Computed values

| compound | case | method | remark | result |
|---|---|---|---|---|
| O vacancy with 2 added H atoms near the amorphous Al₂O₃/amorphous InGa₃Zn₂O₈ interface | 4.9 Å into the a-InGa₃Zn₂O₈ from interface 1 | HSE | one site in one model; the passivant doesn't stay bonded at the defect; this method missed its lab check | isotropic In-115 hyperfine coupling constant of the atom with the largest spin density, charge state +3 4293.8 MHz |
| O-vacancy defect near the interface of an amorphous SiO₂ film on amorphous InGaZnO₄ | 4.2 Å from interface 1 in a-InGaZnO₄, coordinated by 1 Ga and 2 In | HSE | one site in one model; this method missed its lab check | isotropic In-115 hyperfine coupling constant of the atom with the largest spin density, charge state +1 7440.6 MHz |
| an O vacancy with added 2 H near the interface of amorphous Al2O3 on amorphous InGaZnO4 | 6.6 Å into the amorphous InGaZnO4 from interface 2 | HSE | one site in one model; the passivant doesn't stay bonded at the defect; this method missed its lab check | isotropic In-115 hyperfine coupling constant of the atom with the largest spin density, charge state +3 3254.7 MHz |
| O-vacancy defect near the interface of an amorphous HfO₂ film on amorphous InGaZnO₄ | 4.1 Å from interface 2 in a-InGaZnO₄, coordinated by 1 Ga and 3 In | HSE | one site in one model; this method missed its lab check | isotropic In-115 hyperfine coupling constant of the atom with the largest spin density, charge state +1 2121.5 MHz |